Al(C2H5)3I* → Al(C2H5)3* + I* on D0₂₃-ZrAl3(110), Al-terminated / r²SCAN+rVV10//rev-vdW-DF2 (remark: this method puts whole depositions too far uphill) / ΔE_rxn (species adsorbed separately) -0.72 eV
h-BN in P63/mmc, Al on B's site, at the measured lattice, charge -1, spin 1/2, about Cs symmetry, nucleus: N with 3 B at 1.44 to 1.50 Å, 1.5 Å from the atom with the most spin / PBEsol on HSE06 geometries (remark: this charge is never the stable one) / ¹⁴N isotropic hyperfine coupling constant 22.5 MHz / ¹⁴N dipolar HFCC A_dip (A∥ = A_iso + 2A_dip) 3.50 MHz / ¹⁴N nuclear quadrupole coupling constant 0.94 MHz / spin density integrated over the atom's Voronoi cell 0.077 electrons
gaseous BMe2(NEt2), name: (diethylamino)dimethylborane / G0W0@ωB97X-D3(BJ)//ωB97X-D3(BJ) (remark: not checked against measurements) / binding energy of occupied level 15, counted from the highest, with levels of like energy grouped 20.8 eV / binding energy of occupied level 16, counted from the highest, with levels of like energy grouped 21.7 eV / binding energy of occupied level 17, counted from the highest, with levels of like energy grouped 22.4 eV / binding energy of occupied level 18, counted from the highest, with levels of like energy grouped 23.3 eV / binding energy of occupied level 19, counted from the highest, with levels of like energy grouped 24.4 eV / binding energy of occupied level 20, counted from the highest, with levels of like energy grouped 28.0 eV
zincblende zinc(II) selenide in F-43m, H interstitial neighboring a Zn vacancy, charge -1, C3v symmetry / PBEsol at r²SCAN's lattice / H-Se bond distance at the defect in the 64-site cell with one k-point 1.506 angstrom
bare GaSb(110) surface, neutral Sn atom on Ga's site, 1.58 nm² cell / HSE06-D3(BJ)//r²SCAN+rVV10 (remark: r2SCAN+rVV10 missed its lab check; its electronic state is in doubt) / ΔE_seg from layer 6 to the surface layer, negative when the atom prefers the surface layer -1.03 eV / segregation energy from the 6th to the 2nd atomic layer, negative if favorable -0.40 eV / subsurface segregation energy from layer 6 to layer 3, negative if favored -0.30 eV / segregation energy from layer 6 to layer 4, negative if favorable -0.19 eV
(Mg, Nb) co-doped CaTiO3 perovskite (1 Mg and 2 Nb on Ti sites per 8 f.u.), lowest arrangement found, stress-free, space group P1 / DD-PBE0 on r²SCAN+rVV10 geometries (remark: not checked against measurements) / calculated bandgap energy 3.95 eV
amorphous indium gallium zinc oxide with an atomic ratio of In:Ga:Zn = 3:1:1, Ga atom (neighbours O at 1.83, 1.88, 2.08 and 2.25 Å; H at 1.66 Å; nearest metal In at 3.09 Å; 1.66 Å from the defect) at an O vacancy holding one H (charge +1; as H on metal; the missing O was bonded to 2 In and 1 Ga; nearest metals Ga at 1.8 Å, In at 2.1 Å, In at 2.6 Å, In at 3.2 Å and In at 3.7 Å) / HSE06 on r²SCAN geometries (remark: such values missed their lab check; a learned potential made the glass) / ⁷¹Ga quadrupolar coupling constant C_Q 21.4 MHz / quadrupolar asymmetry 0.61
SiH2I adsorbed on Si-terminated MnP-type RhSi(011) (axes b < a < c) precovered with 4.4 PF3 per nm², 1.58 nm² cell / rev-vdW-DF2 / net Bader charge of the adsorbate -0.05 e / work-function difference between the surface with and without the adsorbate -0.07 eV / highest unscaled harmonic adsorbate frequency ω_max 2078 cm⁻¹
alpha-aluminum oxide in R-3c, substitutional Si on the Al site neighboring substitutional Si on the Al site, charge +1, spin 1/2, about C1 symmetry, nucleus: Si with 3 O at 1.70 to 1.73 Å, part of the defect and with the most spin / PBEsol on HSE06 geometries (remark: this charge is never the stable one) / spin density integrated over the atom's Voronoi cell 0.468 electrons
gaseous GaMe(OH)2, name: dihydroxo(methyl)gallium / G0W0@ωB97X-D3(BJ)//ωB97X-D3(BJ) (remark: not checked against measurements) / binding energy of occupied level 8, counted from the highest, with levels of like energy grouped 16.1 eV / binding energy of occupied level 9, counted from the highest, with levels of like energy grouped 17.0 eV / binding energy of occupied level 10, counted from the highest, with levels of like energy grouped 22.7 eV / binding energy of occupied level 11, counted from the highest, with levels of like energy grouped 26.3 eV / binding energy of occupied level 12, counted from the highest, with levels of like energy grouped 26.6 eV / binding energy of occupied level 13, counted from the highest, with levels of like energy grouped 30.4 eV
Ta,N-codoped monoclinic Hf0.5Zr0.5O2 (P21/c) with Ta on 12.5% of cation sites and N on 6.25% of anion sites, stress-free, one quasi-random Hf14Zr14Ta4O60N4 cell / r²SCAN+rVV10 (remark: not checked against measurements) / average ion-clamped dielectric constant ε∞ 5.06
Mg3 cluster adsorbed on clean RuO2(110), lowest form found, unreacted with the surface / RPBE (remark: the same calculation in r2SCAN+rVV10 missed its lab check; rests on an intact structure that is metastable against reacting with the surface; the slab's magnetism may be an artefact) / binding energy per atom relative to isolated adatoms (positive = bound) -0.06 eV / energy to remove one atom from the cluster as an isolated adatom -0.27 eV / formation energy per metal atom (reference: bulk metal) -1.13 eV / Eb = (E_slab + n E_atom − E_cluster/slab)/n 2.46 eV